At the r²SCAN level, Si: silicon with 4 O added and 1 Si removed, structure 296c7c shows a total energy change from the initial state of -0.69 eV.
According to PBEsol, GaN: GaN with 1 O and 3 H added, and 1 Ga and 1 N removed, in charge state +1, structure fb8a50 has a total energy change from the initial state of -0.75 eV.
According to r²SCAN, SiC: 4H-SiC with 3 C added, in charge state +1, structure 01253f has a total energy change from the initial state of -5.52 eV.
According to PBEsol, Ge: germanium with 1 F and 1 Ge added, in charge state +1, structure 7a786d has a total energy change from the initial state of -0.34 eV.
At the PBEsol level, SiO2: α-quartz with 1 O, 1 P and 3 H added, and 1 Si removed, in charge state +1, structure 0d1556 shows a total energy change from the initial state of -1.26 eV.
According to r²SCAN, BN: monolayer hexagonal BN with 1 C and 1 O added, and 3 B removed, structure edb938 has a total energy change from the initial state of -1.32 eV.
According to PBEsol, HfO2: polar orthorhombic HfO2 with 1 O, 1 Y and 2 H added, and 1 Hf removed, in charge state +1, structure e17511 has a total energy change from the initial state of 0.11 eV.
At the PBEsol level, In2O3: In2O3 with 4 F added and 1 O removed, in charge state −1, structure 1c3090 shows a total energy change from the initial state of 0.22 eV.
At the r²SCAN level, WS2: monolayer WS2 with 1 Au, 1 P and 1 W added, and 2 S removed, structure a7f37d shows a total energy change from the initial state of -8.18 eV.
At the r²SCAN level, AlN: AlN with 3 N, 1 Sc and 1 Si added, and 2 Al removed, in charge state +1, structure 4ff747 shows a total energy change from the initial state of -0.41 eV.
At the PBEsol level, Al2O3: the α-Al2O3(0001) surface with 2 Al and 2 F added, and 1 O removed, structure ba6846 shows a total energy change from the initial state of -0.44 eV.
According to r²SCAN, C: diamond with 1 Si added and 2 C removed, structure 92341e has a total energy change from the initial state of -5.22 eV.